Computed values

| Compound | Space group | Method | Result | measured |
|---|---|---|---|---|
| CsSiN | P4/nmm, no. 129 | GGA-PBEsol | mean electronic relative permittivity 3.750; long-wavelength refractive index (mean over directions) 1.936; birefringence (extraordinary less ordinary index) 0.072 | - |
| α-Y2Si2O7 | P-1 | r2SCAN+D3(BJ)-ATM | mean electronic relative permittivity 3.286; long-wavelength refractive index (mean over directions) 1.813 | Y2Si2O7 (phase not stated): refractive index 1.744 (at 589 nm, greatest principal value) |